Calculations on the Ti-Co-Zn compound TiCo2Zn in Fm-3m with r²SCAN yield an average partial charge on titanium by Bader partitioning of 1.35 e, an average partial charge on cobalt by Bader partitioning of -0.64 e and an average partial charge on zinc by Bader partitioning of -0.07 e. Calculations on SrPbSiO4 in P212121 with r²SCAN yield a bulk modulus B of 72 GPa. With r²SCAN, we obtain for the ruthenium zinc germanide Ru2Zn2Ge in P4/mbm an ε2 at 0.5 eV excluding the intraband (Drude) term of 46, an ε2 at 0.75 eV excluding the intraband (Drude) term of 24, an ε2 at 1 eV excluding the intraband (Drude) term of 15, an ε2 at 1.25 eV excluding the intraband (Drude) term of 12, an ε2 at 1.5 eV excluding the intraband (Drude) term of 18 and an ε2 at 2 eV excluding the intraband (Drude) term of 15. Calculations on Cs8Bi2Te in Immm with r2SCAN + spin-orbit coupling yield a spin splitting ΔEVB of 0.00 meV, a VB spin-splitting coefficient α of 0.00 eV Å, a conduction-electron spin splitting of 0.00 meV and a conduction band spin splitting parameter αc of 0.00 eV Å.